1. (101)-oriented alpha-cristobalite SiO2 with 4.9 Q3 Si-OH surface sites per nm², band of the twist of CH2 bonded to two C (the higher in wavenumber of 2 such; one mode per cell) at the reacting site after the step O-H* + SiMe3(NC4H8) → O-SiMe2(NC4H8)* + CH4, 1.6 nm² cell: r²SCAN+rVV10 (remark: such values missed their lab check in r2SCAN+rVV10; the product may have lower forms) harmonic vibrational frequency 1264 1/cm